Simulation summary

According to PBE0-D3(BJ)//ωB97X-D3(BJ), the gas-phase dissociative ionization e⁻ + Cr(C2Me2)(CO)4 → Cr(C2Me2)(CO)3 + CO⁺ + 2 e⁻ (C2Me2: 2-butyne) (remark: not checked against measurements; a ground state's spin is unsure) has a thermodynamic threshold energy at 0 K of 15.89 eV.

At the ωB97M-V//ωB97X-D3(BJ) level, the gas-phase dissociative ionization e⁻ + Zr(OMe)4(PH3) → Zr(OMe)4⁺ + PH3 + 2 e⁻ (remark: not checked against measurements) shows a thermodynamic threshold energy at 0 K of 9.07 eV.

At the PBE0-D3(BJ)//ωB97X-D3(BJ) level, the gas-phase dissociative ionization e⁻ + Ti(MeCp)H3 → Ti(MeCp)H2 + H⁺ + 2 e⁻ (remark: not checked against measurements) shows a thermodynamic threshold energy at 0 K of 15.92 eV.

According to CCSD(T)//ωB97X-D3(BJ), the gas-phase ion-pair formation e⁻ + B(CH2Ph)Cl2 → B(CH2Ph)Cl⁺ (rearranged) + Cl⁻ + e⁻ (remark: not checked against measurements) has a thermodynamic threshold energy at 0 K of 7.96 eV.

According to B2GP-PLYP-D3(BJ)//ωB97X-D3(BJ), the gas-phase dissociative electron attachment e⁻ + Zr(NHMe)(NMe2)3 → Zr(NMe2)3 + NHMe⁻ (remark: not checked against measurements) has a thermodynamic threshold energy at 0 K of 3.68 eV.

At the B2GP-PLYP-D3(BJ)//ωB97X-D3(BJ) level, the gas-phase dissociative ionization e⁻ + Hf(OMe)4(thf) → Hf(OMe)4 + THF⁺ + 2 e⁻ (thf: tetrahydrofuran) (remark: not checked against measurements) shows a thermodynamic threshold energy at 0 K of 9.93 eV.

At the r²SCAN-D4//ωB97X-D3(BJ) level, the gas-phase ion-pair formation e⁻ + TiEt4 → TiEt3⁺ (rearranged) + C2H5⁻ + e⁻ (remark: not checked against measurements) shows a thermodynamic threshold energy at 0 K of 8.19 eV.

At the CCSD(T)//ωB97X-D3(BJ) level, the gas-phase ion-pair formation e⁻ + PMe2(NHtBu) → PMe(NHtBu)⁺ + CH3⁻ + e⁻ (remark: not checked against measurements) shows a thermodynamic threshold energy at 0 K of 9.03 eV.

According to PBE0-D3(BJ)//ωB97X-D3(BJ), the gas-phase dissociative electron attachment e⁻ + Mg(EtCp)(NH2) → Mg(NH2) + EtCp⁻ (remark: not checked against measurements) has a thermodynamic threshold energy at 0 K of 1.75 eV.

At the ωB97M-V//ωB97X-D3(BJ) level, the gas-phase dissociative ionization e⁻ + Pt(OH)(dmap) → Pt(OH)⁺ + dmap + 2 e⁻ (dmap: 1-dimethylamino-2-propoxo) (remark: not checked against measurements) shows a thermodynamic threshold energy at 0 K of 13.13 eV.

According to CCSD(T)//ωB97X-D3(BJ), the gas-phase ion-pair formation e⁻ + VH(NHMe)3 → VH(NHMe)2⁻ + NHMe⁺ (rearranged) + e⁻ (remark: not checked against measurements; some of this molecule's thresholds have a large triples correction) has a thermodynamic threshold energy at 0 K of 8.74 eV.

At the r²SCAN-D4//ωB97X-D3(BJ) level, the gas-phase dissociative ionization e⁻ + CoCp(NCMe) → CoCp⁺ + MeCN + 2 e⁻ (NCMe: acetonitrile) (remark: not checked against measurements; a ground state's spin is unsure) shows a thermodynamic threshold energy at 0 K of 8.70 eV.

At the CCSD(T)//ωB97X-D3(BJ) level, gas-phase NH3⁺ formation via e⁻ + TaCl5(NH3) → TaCl5 + NH3⁺ + 2e⁻ (remark: not checked against measurements) shows a thermodynamic threshold energy at 0 K of 11.36 eV.

At the CCSD(T)//ωB97X-D3(BJ) level, the gas-phase dissociative ionization e⁻ + MoCp(NO) → MoCp + NO⁺ + 2 e⁻ (remark: not checked against measurements; some of this molecule's thresholds have a large triples correction; a ground state's spin is unsure) shows a thermodynamic threshold energy at 0 K of 12.78 eV.

At the ωB97M-V//ωB97X-D3(BJ) level, the gas-phase dissociative electron attachment e⁻ + V(NtBu)F3 → V(NtBu)F2⁻ + F (remark: not checked against measurements) shows a thermodynamic threshold energy at 0 K of 3.05 eV.

At the CCSD(T)//ωB97X-D3(BJ) level, the gas-phase dissociative ionization e⁻ + P(SiMe3)Cl2 → PCl2⁺ + SiMe3 + 2 e⁻ (remark: not checked against measurements) shows a thermodynamic threshold energy at 0 K of 11.52 eV.

At the ωB97M-V//ωB97X-D3(BJ) level, the gas-phase ion-pair formation e⁻ + SbH2(NEt2) → SbH2⁻ + NEt2⁺ (rearranged) + e⁻ (remark: not checked against measurements) shows a thermodynamic threshold energy at 0 K of 5.73 eV.

According to CCSD(T)//ωB97X-D3(BJ), the gas-phase dissociative ionization e⁻ + Mo(CO)(PMe3) → Mo(CO)⁺ + PMe3 + 2 e⁻ (remark: not checked against measurements; a large triples correction) has a thermodynamic threshold energy at 0 K of 8.02 eV.

According to r²SCAN-D4//ωB97X-D3(BJ), the gas-phase dissociative electron attachment e⁻ + MgCp(CF3) → Mg(CF3) + Cp⁻ (remark: not checked against measurements) has a thermodynamic threshold energy at 0 K of 1.79 eV.

At the B2GP-PLYP-D3(BJ)//ωB97X-D3(BJ) level, the gas-phase dissociative ionization e⁻ + TaO(OH)(OtBu)2 → TaO(OtBu)2⁺ + OH + 2 e⁻ (remark: not checked against measurements) shows a thermodynamic threshold energy at 0 K of 12.30 eV.

According to PBE0-D3(BJ)//ωB97X-D3(BJ), dissociative ionization of gaseous V(NCO)4 to V(NCO)3⁺ + NCO + 2e⁻ by electron impact (remark: not checked against measurements) has a thermodynamic threshold energy at 0 K of 11.81 eV.

At the ωB97M-V//ωB97X-D3(BJ) level, the gas-phase dissociative ionization e⁻ + W(CO)5(NMe3) → W(CO)5⁺ + NMe3 + 2 e⁻ (remark: not checked against measurements; far from the other functionals) shows a thermodynamic threshold energy at 0 K of 9.45 eV.

According to PBE0-D3(BJ)//ωB97X-D3(BJ), the gas-phase dissociative electron attachment e⁻ + Ni(OH)(hfac) → Ni(hfac) + OH⁻ (hfac: hexafluoroacetylacetonato) (remark: not checked against measurements) has a thermodynamic threshold energy at 0 K of 1.76 eV.

According to PBE0-D3(BJ)//ωB97X-D3(BJ), the gas-phase ion-pair formation e⁻ + CrO2(OH)(OtBu) → CrO2(OH)⁻ + OtBu⁺ (rearranged) + e⁻ (remark: not checked against measurements; the double hybrid and the other functionals disagree) has a thermodynamic threshold energy at 0 K of 6.23 eV.

At the B2GP-PLYP-D3(BJ)//ωB97X-D3(BJ) level, the gas-phase dissociative electron attachment e⁻ + LaPhCl2 → LaCl2⁻ + Ph (remark: not checked against measurements) shows a thermodynamic threshold energy at 0 K of 2.16 eV.

According to CCSD(T)//ωB97X-D3(BJ), the gas-phase dissociative electron attachment e⁻ + Se(NEt2)(OH) → Se(NEt2) + OH⁻ (remark: not checked against measurements) has a thermodynamic threshold energy at 0 K of 0.83 eV.

According to ωB97M-V//ωB97X-D3(BJ), the gas-phase dissociative ionization e⁻ + NbCl5(OMe2) → NbCl5 + Me2O⁺ + 2 e⁻ (remark: not checked against measurements) has a thermodynamic threshold energy at 0 K of 10.53 eV.

According to PBE0-D3(BJ)//ωB97X-D3(BJ), the gas-phase ion-pair formation e⁻ + NbO(OH)(OiPr)2 → NbO(OiPr)2⁺ + OH⁻ + e⁻ (remark: not checked against measurements) has a thermodynamic threshold energy at 0 K of 10.25 eV.

At the CCSD(T)//ωB97X-D3(BJ) level, the gas-phase dissociative ionization e⁻ + TeH(NEt2) → TeH⁺ + NEt2 + 2 e⁻ (remark: not checked against measurements) shows a thermodynamic threshold energy at 0 K of 10.67 eV.

According to r²SCAN-D4//ωB97X-D3(BJ), the gas-phase dissociative ionization e⁻ + MnCp(CO)(NCMe) → MnCp(NCMe)⁺ (rearranged) + CO + 2 e⁻ (NCMe: acetonitrile) (remark: not checked against measurements; a ground state's spin is unsure) has a thermodynamic threshold energy at 0 K of 6.41 eV.

At the r²SCAN-D4//ωB97X-D3(BJ) level, the gas-phase ion-pair formation e⁻ + CrO2(NMe2)2 → CrO(NMe2)2⁺ + O⁻ + e⁻ (remark: not checked against measurements; the double hybrid and the other functionals disagree) shows a thermodynamic threshold energy at 0 K of 10.77 eV.

According to PBE0-D3(BJ)//ωB97X-D3(BJ), the gas-phase dissociative ionization e⁻ + Ta(NtBu)(NMe2) → Ta(NtBu) + NMe2⁺ (rearranged) + 2 e⁻ (remark: not checked against measurements) has a thermodynamic threshold energy at 0 K of 9.57 eV.